First-principles data

- an O vacancy near the interface of amorphous Al2O3 on amorphous In3GaZn2O8, 0.4 Å into the amorphous Al2O3 from interface 2, at a site bonded to 2 Al + 2 Zn: HISS (remark: one site in one model; shallow levels aren't counted; a lower structure may be missing) stable charge across the gap of amorphous In3GaZn2O8 2 e